* phosphorus atom adsorbed on the (111) surface of palladium, 1.7 P/nm², most stable site: RPBE on rescaled rev-vdW-DF2 geometries (remark: the same calculation in rev-vdW-DF2 missed its lab check on pure metals) adsorption energy for PH₃(g) + * → P* + 3/2 H₂(g) (negative if exothermic) -1.53 eV
* one Xe atom on free-standing monolayer h-BN with a 16-atom hole (four rings, fused as in pyrene) whose 10 rim atoms each carry one H, after relaxation the defect differs on its two sides, one called upper: rev-vdW-DF2 on r²SCAN+rVV10 geometries (remark: r2SCAN+rVV10 missed its lab check on the few such cases measured) E_ads in the upper-side physisorption well (negative = bound) -0.161 eV
* O adsorbed on Sc-terminated ScSi(010), axes c < a < b, 1.7×10¹⁴ O atoms/cm², most stable site: r²SCAN+rVV10 on rescaled rev-vdW-DF2 geometries (remark: the same calculation in rev-vdW-DF2 missed its lab check on pure metals) energy of adsorption per O atom from H₂O gas with release of H₂ gas (negative for an exothermic process) -1.47 eV
* C adatoms on the ferromagnetic Ni(111) face, 2.1 C/nm², most stable site: RPBE on rescaled rev-vdW-DF2 geometries (remark: the same calculation in rev-vdW-DF2 missed its lab check on pure metals) chemisorption energy of C for μ_C = E(CH₄) − 2 E(H₂) (gas-phase references, negative if exothermic) 2.36 eV